| compound | symmetry | case | method | remark | total magnetic moment per atom [μB per atom] | experiment |
|---|---|---|---|---|---|---|
| VO2 | - | (100)-oriented slab, ≈11 Å thick, O → S substitution at the outermost O sites | WC | - | 0.33 | - |
| CoPt2Cu | Pmmm | (110) surface, 6.5 Å film | DFT-r2SCAN | - | 0.69 | - |
| FeSi-type MnSi | - | - | DFT-PBE | - | 0.49 | saturation moment per atom = 0.2 μB (below Curie temperature) |
| Ni | Fm-3m | - | DFT-PBE | - | 0.64 | saturation moment per atom = 0.6 μB (fcc) |
| spinel CuCrTiS4 | Imma | - | BLYP | - | 0.42 | - |
| Mn3Sn | - | (0001)-oriented slab, around 8 Å in thickness | DFT-r2SCAN | - | 2.39 | - |
| CrIr3Si4 | R3 | - | RPBE | - | 0.11 | - |
| Mn2SbPSe6 | R3 | - | DFT-PBEsol | - | 0.80 | - |
| FeCo2 | Cmcm | - | DFT-r2SCAN | - | 2.06 | - |
| monoclinic ZrVSe2Te2 | Pm | 2D form, number of layers: 2 | DFT-r2SCAN | - | 0.25 | - |
| monoclinic VPt2Se6 | C2/m | 2D form, 1L | r2SCAN+rVV10 | doubtful: the cell's symmetry or starting geometry may have kept it from a lower structure | 0.11 | - |
| bcc Fe | Im-3m | - | DFT (LDA) | doubtful: the pseudopotential, basis or grid may have caused an error | 2.30 | saturation moment per atom = 2.22 μB (bulk) |
| Co | - | (111)-oriented slab, around 8 Å in thickness | DFT-r2SCAN | - | 1.79 | - |
| orthorhombic HFeSe2 | Pnnm | - | DFT-PBE | - | 0.23 | - |
| orthorhombic Fe4TeSeO12 | Cmmm | - | revPBE | - | 0.31 | - |
| cubic CoCu3(111) slab | Pm-3m | thickness t = 6.1 Å | DFT-PBEsol | - | 0.31 | - |